Q: What does AM05 give for the (10-10) surface of Y3Pd2Zn (P-3m1) (8.5 Å film)?
A: The density of states N(E) averaged over approximately EF ± 0.2 eV is 0.686 states/eV per atom.

Task: estimate the GGA-PBEsol result for the Mg3ZnAl(001) surface (C2/m) (8.3 Å film).
Answer: density of states N(E) averaged over approximately EF ± 0.2 eV 0.418 states/eV per atom

Q: What does HSEsol+SOC give for the ScZrZn2(110) surface (P4/mmm) (4.6 Å film)?
A: The density of states N(E) averaged over approximately EF ± 0.2 eV is 1.030 states/eV per atom.

Q: What does r²SCAN give for SrAg4 (I4/mmm)?
A: The density of states N(E) averaged over approximately EF ± 0.2 eV is 0.346 states/eV per atom.

Task: estimate the HSE result for the BaPt2Zn2(100) surface (I4/mmm) (10.8 Å film) (remark: doubtful).
Answer: density of states N(E) averaged over approximately EF ± 0.2 eV 0.228 states/eV per atom

Q: What does HSE03 give for a (101) film of MgTi2Ir2 (about 11 Å thick (on the ordered crystal's own axes), with Rh for the outermost Ir)?
A: The density of states N(E) averaged over approximately EF ± 0.2 eV is 0.558 states/eV per atom.

Task: estimate the GGA-PBEsol result for the Y2Pt2In(100) surface (P4/mbm) (11.5 Å film) (remark: doubtful).
Answer: density of states N(E) averaged over approximately EF ± 0.2 eV 0.573 states/eV per atom

Q: What does GGA-PBEsol give for a slab model of the (001) surface of Fe5Co6Al (about 12 Å thick ({110} on the underlying cubic axes), with Ni for the outermost Co)?
A: The density of states N(E) averaged over approximately EF ± 0.2 eV is 0.787 states/eV per atom, the spin polarization near EF is -57.33 % and the largest on-site spin moment is 3.019 μB.

Q: What does r²SCAN give for the CoSn4(110) surface (I41/acd) (6.5 Å film) (remark: doubtful)?
A: The density of states N(E) averaged over approximately EF ± 0.2 eV is 0.642 states/eV per atom.

Q: What does r²SCAN give for the (100) surface of Fr2WOCl5 (I4mm) (14.3 Å film)?
A: The density of states N(E) averaged over approximately EF ± 0.2 eV is 0.538 states/eV per atom.

Task: estimate the GGA-PBEsol result for the PdAuIn2(10-10) surface (P-3m1) (3.6 Å film) (remark: doubtful).
Answer: density of states N(E) averaged over approximately EF ± 0.2 eV 0.481 states/eV per atom

Task: estimate the GGA-PBEsol result for the Zr3Au(110) surface (P4/mmm) (9.0 Å film).
Answer: density of states N(E) averaged over approximately EF ± 0.2 eV 1.350 states/eV per atom